{"compound": "[ReO2F3(HF)] in aqueous solution", "system": "distorted octahedral, S = 0", "method": "ωB97M-V/SMD//B3LYP-D4 with no outer waters", "minimum rhenium–fluorine Wiberg bond index": 0.55, "maximum Re–F Wiberg bond index": 0.64, "Wiberg bond order from Re to HF": 0.09, "lowest Wiberg bond index (WBI) among the rhenium–oxo bonds": 1.75, "largest Re=O Wiberg bond index": 1.82}